[r²SCAN] Y2InGe2 [Cmmm]: calculated VBM–CBM gap = 0.00 eV
[r2SCAN + SOC] TlAtCl4 [Fddd]: r2SCAN-calculated gap including spin-orbit effects = 2.04 eV
[r²SCAN] V2AuGa [P4/nmm]: unscreened free-carrier plasma energy ħω_p = 1.75 eV, minimum unscreened plasma energy over polarizations = 0.81 eV, ħω of the lowest plasmon = 14.08 eV, solar energy absorption of an opaque layer = 47 %, daylight transmission at 10 nm thickness = 17 %, spectral width of the hyperbolic regime = 0.00 eV
[r²SCAN] ScZrTi2Bi2 [I4mm]: average net Bader charge per Sc atom = 1.40 e, average net Bader charge per Zr atom = 1.06 e, average net Bader charge per Ti atom = 0.63 e, average net Bader charge per Bi atom = -1.86 e
[r2SCAN+rVV10] SrB2Cl8 [C2/c]: electron effective mass m* = 2.90 mₑ
[r²SCAN] YSc2Cu2 [Cmcm]: shortest Sc–Cu distance = 2.71 Å, shortest Y–Cu distance = 2.94 Å
[r²SCAN] ZrZnGa [Pnma]: occupation n_4d per Zr atom = 3.3, normalized first moment of the occupied Zr 4d projected density of states about EF = -2.00 eV, occupation n_3d per Zn atom = 9.9, normalized first moment of the occupied Zn 3d projected density of states about EF = -7.69 eV, occupation n_4s per Ga atom = 1.3, normalized first moment of the occupied Ga 4s projected density of states about EF = -7.18 eV
[r2SCAN + SOC] K2CdBr4 [P21]: spin splitting of the valence band = 6 meV, valence-band spin-splitting coefficient α = 0.09 eV Å, conduction-electron spin splitting = 0.00 meV
[HSE06] Y6O5F8 [P21/c]: calculated minimum direct band gap = 6.86 eV, bandgap calculated with spin–orbit coupling (SOC) = 6.79 eV
[r²SCAN] Ba2Mg15Al2 [R-3m]: formation enthalpy = -0.06 eV atom⁻¹
[r2SCAN+rVV10] BaCuAgSb2 [P4/nmm], Mössbauer hyperfine parameters of 121Sb: average isomer shift relative to InSb = 0.04 mm/s
[r2SCAN+rVV10] Na2LiPaSe4 [P2/m]: average net Bader charge per Na atom = 0.86 e, average net Bader charge per Li atom = 0.90 e, average net Bader charge per Pa atom = 2.17 e, average net Bader charge per Se atom = -1.20 e
[r2SCAN+rVV10] CaLa2In3Te6 [C2/m]: shortest La–Te distance = 3.17 Å, shortest Ca–Te distance = 3.20 Å, shortest In–Te distance = 3.26 Å
[r2SCAN+rVV10] C15H17CuN5O [P21]: total magnetic moment per atom = 0.03 μB/atom
[r²SCAN] LuV2Al20 [Fd-3m]: ε2^inter(0.5 eV) = 151, ε2^inter(0.75 eV) = 124, ε2^inter(1 eV) = 96, ε2^inter(1.25 eV) = 62, ε2^inter(1.5 eV) = 46, ε2^inter(2 eV) = 30
[r2SCAN+U] K3CaNp2O9 [P3m1]: valence band edge splitting ΔEv between spin channels = 0.01 eV, energy separation between the spin-up and spin-down conduction band minima = 0.06 eV
[r2SCAN + SOC] C15H16O2S [P-1]: spin splitting of the valence band = 0.00 meV, valence-band spin-splitting coefficient α = 0.00 eV Å, conduction-electron spin splitting = 0.00 meV, coefficient α of the linear-in-k spin splitting in the conduction band = 0.00 eV Å
[HSE06] TlCeAgS3 [Cmcm]: calculated VBM–CBM gap = 1.36 eV
[r²SCAN] Cu4AuZn [P6/mmm]: DOS at EF with SOC = 0.28 per eV per atom
[r²SCAN] InSn3 [Immm]: unscreened free-carrier plasma energy ħω_p = 8.76 eV, minimum unscreened plasma energy over polarizations = 8.17 eV, ħω of the lowest plasmon = 12.99 eV, Q_LSP (−ε′/ε″) at 633 nm = 1.2, solar energy absorption of an opaque layer = 15 %, daylight transmission at 10 nm thickness = 10 %
[r²SCAN] Sr2MgTaO6 [Fm-3m]: site-projected magnetic moment of O = 0.17 Bohr magnetons
[r²SCAN] Ca4YMg5 [P4/mmm] (remark: metallic, and in good metals electrons carry most of the heat): ratio of bulk modulus to shear modulus = 1.62, longitudinal acoustic velocity = 5.14 km/s, transverse wave speed cT = 2.99 km/s, average speed of sound = 3.32 km/s, θ_Debye = 316 K, amorphous limit of the lattice thermal conductivity = 0.63 W/mK
[r²SCAN] Cu11Ga9 [C2/m]: average net Bader charge per Cu atom = -0.19 e, average net Bader charge per Ga atom = 0.23 e
[r2SCAN+rVV10] Ca4PSe2Br [P2/m]: effective mass of electrons along the crystallographic b axis = 0.31 mₑ, effective mass of electrons in the [101] direction = 0.32 mₑ, effective mass of electrons in the [10−1] direction = 1.5 mₑ
[r²SCAN] Sc2Pd3Si2 [Pbam]: average net Bader charge per Sc atom = 1.64 e, average net Bader charge per Pd atom = -1.07 e, average net Bader charge per Si atom = -0.02 e
[r2SCAN+U+rVV10] TlAgFe2Cl8 [R-3]: volume per atom = 25.5 Å3/atom
[r²SCAN] AgV2O6H [C2/c]: EFG Vzz (Ag) = -4.25 ×10²¹ V/m², EFG asymmetry (Ag) = 0.89, EFG Vzz (V) = -3.72 ×10²¹ V/m², EFG asymmetry (V) = 0.35, magnitude of CQ(V) = 4.67 MHz, highest V NQR frequency = 0.989 MHz
[r²SCAN] NaCo5S8 [C2/m]: formation enthalpy = -0.57 eV atom⁻¹
[r2SCAN+U] Sr2MnF6 [P42/mnm]: occupation n_3d per Mn atom = 5.1, occupied Mn 3d band centre relative to the VBM = -1.58 eV, occupation n_2p per F atom = 5.8, occupied F 2p band centre relative to the VBM = -3.79 eV
[r²SCAN] Y4Pt5Zn [C2/m]: average net Bader charge per Y atom = 1.77 e, average net Bader charge per Pt atom = -1.48 e, average net Bader charge per Zn atom = 0.30 e
[r²SCAN] La2Rh4BiSb3 [P-4m2]: average atomic basin volume of lanthanum from Bader analysis = 22.8 Å^3, average atomic basin volume of rhodium from Bader analysis = 21.3 Å^3, average atomic basin volume of bismuth from Bader analysis = 23.1 Å^3, average atomic basin volume of antimony from Bader analysis = 23.0 Å^3
[r²SCAN] La(SH)2Br [P21/m]: electron effective mass mn* (density of states) = 1.6 mₑ, effective DOS Nc (T = 300 K) = 5e+19 cm⁻³, energy separation to the next conduction band = 0.13 eV, effective mass of holes = 0.95 mₑ, hole density-of-states effective mass = 0.95 mₑ, NV (300 K) = 2.3e+19 cm⁻³